Simulation summary

PBEsol run on (20-21)-oriented ZrTi3 surface [No. 194] finished: work function = 3.99 eV
r²SCAN run on (2 1 0)-oriented V6IrAl surface [No. 200] finished: work function = 4.25 eV
r2SCAN+rVV10 run on (1 0 2)-oriented BiZr2O2 surface [No. 139] finished: work function = 3.69 eV
r²SCAN run on (1 0 1)-oriented Ta4NiB surface [No. 124], no spin finished: work function = 4.04 eV
r²SCAN run on ScNiZn [Cmcm], (001) surface, no spin finished: work function = 3.91 eV
r²SCAN run on (3 1 -1)-oriented Hf5Sn2 surface [No. 12] finished: work function = 4.15 eV
r²SCAN run on (0 1 0)-oriented SrPt4As6 surface [No. 15] finished: work function = 4.56 eV
PBEsol run on (0 2 3)-oriented Hf4BN2 surface [No. 63] finished: work function = 3.84 eV